TaZr3S8 (space group R-3m, no. 166), bismuth-for-tantalum substitution (Bi_Ta), 1 in every 4 substituted; HSE06+D3(BJ); near-Fermi-level density of states (DOS, window half-width ≈ 0.4 eV) 0.188 states/eV per atom
Y6P2As3Sb (space group C2/m); r2SCAN+SOC; near-Fermi-level density of states (DOS, window half-width ≈ 0.4 eV) 0.096 states/eV per atom
Hf6FeNi (space group C2/m); HSE06; near-Fermi-level density of states (DOS, window half-width ≈ 0.4 eV) 0.761 states/eV per atom
Zr6Hf3N (space group Cmc2_1, no. 36); TM; near-Fermi-level density of states (DOS, window half-width ≈ 0.4 eV) 0.819 states/eV per atom
RuNbP (space group Pnma, no. 62); PBEsol; near-Fermi-level density of states (DOS, window half-width ≈ 0.4 eV) 0.428 states/eV per atom
L12 AgPt3 (space group Pm-3m, no. 221), lithium-for-platinum substitution (Li_Pt), 16.7% Li substitution; r2SCAN-L; near-Fermi-level density of states (DOS, window half-width ≈ 0.4 eV) 0.638 states/eV per atom
AlPdMg5 (space group P4/mmm, no. 123), neutral antisite palladium on the aluminum sublattice (Pd_Al), 56-atom simulation cell; HSE06; near-Fermi-level density of states (DOS, window half-width ≈ 0.4 eV) 0.301 states/eV per atom
Lu4Se3S (space group Pm-3m), neutral Lu vacancy (next to 2 S and 4 Se), 32-atom cell; r2SCAN; near-Fermi-level density of states (DOS, window half-width ≈ 0.4 eV) 0.405 states/eV per atom
GaFeCr2N (space group P4/mmm, no. 123), neutral iron vacancy (V_Fe), 30-atom simulation cell; r2SCAN; near-Fermi-level density of states (DOS, window half-width ≈ 0.4 eV) 0.614 states/eV per atom; spin polarization around the Fermi energy -1.66 %; total spin magnetic moment of the cell 43.37 μ_B; maximum spin magnetic moment on a single atom 2.561 μ_B
Zn3NiRh2 (space group P4/mmm, no. 123); vdW-DF-C09; near-Fermi-level density of states (DOS, window half-width ≈ 0.4 eV) 0.651 states/eV per atom
PdZr2Ge2 (space group P4/mbm, no. 127), neutral antisite germanium on the palladium sublattice (Ge_Pd), 30-atom simulation cell; r2SCAN; near-Fermi-level density of states (DOS, window half-width ≈ 0.4 eV) 0.429 states/eV per atom
Ru8Nb3TaTi4 (space group R-3m, no. 166), tungsten-for-titanium substitution (W_Ti) (site 1 of 2), 25% W substitution; PBEsol; near-Fermi-level density of states (DOS, window half-width ≈ 0.4 eV) 0.767 states/eV per atom